## orthorhombic Hf1 O6 Pb1 Sr1 Ti1 [Pmmm, no. 47], ε_biax = +3% in the (001) plane
PET-OMAD-S+D3(BJ) (machine-learned potential) results
E(ε) − E(0): 22.11 meV/atom
mean biaxial stress (tension positive): 8.889 GPa

## rhombohedral Cs2 O1 [R3̄m, no. 166], uniaxially strained by +1.5% along [11̄00]
PBE results
E(ε) − E(0): 0.364 meV/atom
uniaxial stress σ (positive in tension): 0.233 GPa

## rhombohedral In₂O₃, ε_biax = +2% in the (112̄0) plane
PET-OMat-S+D3(BJ) (machine-learned potential) results
E(ε) − E(0): 6.992 meV/atom
mean biaxial stress (tension positive): 4.179 GPa

## Al2TaNbN4O2 [P1], +1% biaxial strain in the (001) plane
PBE results
E(ε) − E(0): 1.478 meV/atom
mean biaxial stress (tension positive): 1.538 GPa

## orthorhombic Br2 F2 Ti1 [Cmmm, no. 65], ε_biax = -2% in the (010) plane
PET-OMAD-S+D3(BJ) (machine-learned potential) results
E(ε) − E(0): 10.24 meV/atom
mean biaxial stress (tension positive): -3.679 GPa

## WSeTe, sheet, +2% uniaxial strain in its plane, at right angles to a shortest lattice vector, other dimensions held
Stillinger-Weber (force field) results
E(ε) − E(0): 4.414 meV/atom
uniaxial stress (tension positive): 2.068 N/m

## InTe-II, uniaxially strained by -2% along [001]
PBE+D3(BJ) results
remark: doubtful
E(ε) − E(0): 3.875 meV/atom

## hexagonal Cu1 Hf5 Sn3 [P6₃/mcm, no. 193], (0001) plane strained biaxially by +2%, remaining dimensions unchanged
SevenNet-0 (machine-learned potential) results
E(ε) − E(0): 12.91 meV/atom
mean biaxial stress (tension positive): 4.794 GPa

## In2Ga3P2As3 [Imm2], -4.5% uniaxial strain along [001]
CHGNet 0.3.0 (machine-learned potential) results
E(ε) − E(0): 3.172 meV/atom
uniaxial stress σ (positive in tension): -0.823 GPa

## GaAlSb2 [P3m1], -1.5% biaxial strain in the (11-20) plane
PBE results
E(ε) − E(0): 4.466 meV/atom
mean biaxial stress (tension positive): -1.553 GPa

## monoclinic ordered TiNiGe₀.₅Si₁.₅ [Pm, no. 6], ε_biax = +2% in the (001) plane
PET-OMat-S (machine-learned potential) results
E(ε) − E(0): 5.939 meV/atom
mean biaxial stress (tension positive): 3.222 GPa

## rhombohedral ordered Mg₀.₆Zn₀.₄O [R3̄m, no. 166], uniaxially strained by -2% along [11̄00]
rigid-ion Morse (force field) results
E(ε) − E(0): 3.223 meV/atom
uniaxial stress σ (positive in tension): -5.551 GPa

## tetragonal ordered Sc₀.₅Al₀.₅N [P4/mmm, no. 123], uniaxially strained by +2% along [100]
PET-OMat-S (machine-learned potential) results
E(ε) − E(0): 4.920 meV/atom
uniaxial stress σ (positive in tension): 7.719 GPa

## InGa3Se4 [Cm], +1.5% uniaxial strain along [100]
PET-OMAD-S+D3(BJ) (machine-learned potential) results
E(ε) − E(0): 0.750 meV/atom
uniaxial stress σ (positive in tension): 0.636 GPa

## MgCdSn2O6 [Pmn21], +1.5% biaxial strain in the (001) plane
MACE-MPA-0 (machine-learned potential) results
E(ε) − E(0): 4.462 meV/atom
mean biaxial stress (tension positive): 3.880 GPa

## orthorhombic O6 Pb2 Sb1 V1 [Amm2, no. 38], ε_biax = +1.5% in the (100) plane
PBE results
E(ε) − E(0): 1.177 meV/atom
mean biaxial stress (tension positive): 0.643 GPa

## Zn8S7Se [P3m1], -0.75% biaxial strain in the (0001) plane
Stillinger-Weber (force field) results
E(ε) − E(0): 0.806 meV/atom
mean biaxial stress (tension positive): -0.865 GPa

## rhombohedral Bi3 In1 Te3 [R3m, no. 160], ε_biax = +1% in the (0001) plane
GFN1-xTB (tight binding) results
E(ε) − E(0): 0.598 meV/atom
mean biaxial stress (tension positive): 0.448 GPa

## stannite Cu₂HgSnSe₄, uniaxially strained by +4.5% along [001]
rSCAN results
E(ε) − E(0): 5.689 meV/atom
uniaxial stress σ (positive in tension): 1.755 GPa

## 2H delafossite CuInO₂, ε_biax = +0.8% in the (112̄0) plane
PET-MAD-S 1.6+D3(BJ) (machine-learned potential) results
E(ε) − E(0): 1.476 meV/atom
mean biaxial stress (tension positive): 2.165 GPa

## Hg8S5Se3 [P3m1], -0.8% uniaxial strain along [0001]
PET-OMAD-S (machine-learned potential) results
E(ε) − E(0): 0.312 meV/atom
uniaxial stress σ (positive in tension): -0.476 GPa

## monoclinic Mg1 Te3 Zn2 [Cm, no. 8], uniaxially strained by +1% along [100]
r²SCAN results
E(ε) − E(0): 0.513 meV/atom
uniaxial stress σ (positive in tension): 0.541 GPa

## rhombohedral Co1 Fe2 Mn1 [R3̄m, no. 166], under uniaxial strain of +2% in the [112̄0] direction, other dimensions fixed
MEAM (force field) results
E(ε) − E(0): 3.604 meV/atom
uniaxial stress σ (positive in tension): 4.763 GPa

## IrPtGeSi [Pm], +3.6% biaxial strain in the (001) plane
PET-OMAD-S (machine-learned potential) results
E(ε) − E(0): 32.65 meV/atom
mean biaxial stress (tension positive): 9.013 GPa

## tetragonal Ca1 Cu2 O4 [I4₁/a, no. 88], ε_biax = -4.5% in the (001) plane
r²SCAN results
E(ε) − E(0): 33.76 meV/atom
mean biaxial stress (tension positive): -11.34 GPa

## rhombohedral Mn1 O1 [R3̄m, no. 166], ε_biax = -1% in the (0001) plane
rigid-ion Morse (force field) results
remark: doubtful
E(ε) − E(0): 1.770 meV/atom
mean biaxial stress (tension positive): -2.633 GPa

## alpha-SnO, ε_biax = +3.6% in the (001) plane
PBE+D3 results
E(ε) − E(0): 20.74 meV/atom
mean biaxial stress (tension positive): 4.720 GPa

## trigonal C1 Si7 [P3m1, no. 156], uniaxially strained by +1.6% along [112̄0]
PET-MAD-S 1.6 (machine-learned potential) results
E(ε) − E(0): 2.059 meV/atom
uniaxial stress σ (positive in tension): 2.330 GPa

## rhombohedral C4 Nb3 Zr1 [R3̄m, no. 166], ε_biax = -1.5% in the (0001) plane
PET-OMAD-S (machine-learned potential) results
E(ε) − E(0): 6.891 meV/atom
mean biaxial stress (tension positive): -6.555 GPa

## Ga3V3N8 [P-6], +1.6% uniaxial strain along [11-20], other dimensions held
PBEsol results
E(ε) − E(0): 2.173 meV/atom
uniaxial stress σ (positive in tension): 3.362 GPa
density of electronic states g(E) within roughly 0.4 eV on either side of the Fermi level: 0.153 states/eV per atom

## orthorhombic ordered Hf₀.₂₅Ti₀.₇₅Si₂ [Imm2, no. 44], [001]–[010] shear strain: +1.5%
MACE-MPA-0 (machine-learned potential) results
E(ε) − E(0): 1.068 meV/atom
shear stress τ: 1.541 GPa

## Bi2 S3, atomically thin sheet, -1% in-plane biaxial strain
PBEsol results
E(ε) − E(0): 1.064 meV/atom
average in-plane stress σ2D (+ tensile, − compressive): -0.493 N/m